{"formula": "BaAl2NF5", "sg": "Immm", "xc": "r²SCAN", "crystal density [g/cm³]": 4.16, "energy above the convex hull of competing phases [meV per atom]": 511, "E_coh per atom [eV per atom]": 5.06}
{"formula": "Sr4Ca2Cd3", "sg": "I4/mcm", "xc": "r²SCAN", "crystal density [g/cm³]": 3.64, "energy above the convex hull of competing phases [meV per atom]": 23, "E_coh per atom [eV per atom]": 1.84, "density of states at the Fermi level [per eV per atom]": 0.78}
{"formula": "AgNiF6", "sg": "P-1", "xc": "r²SCAN+U", "crystal density [g/cm³]": 4.85, "energy above the convex hull of competing phases [meV per atom]": 24}
{"formula": "beta-lead monoxide", "xc": "r²SCAN+rVV10", "crystal density [g/cm³]": 9.64, "energy above the convex hull of competing phases [meV per atom]": -193, "E_coh per atom [eV per atom]": 4.24, "experimental value": "density = 9.641 g/cm³ (massicot, 300 K, X-ray cell volume), cohesive energy = 3.4134 eV per atom (yellow, 0 K)"}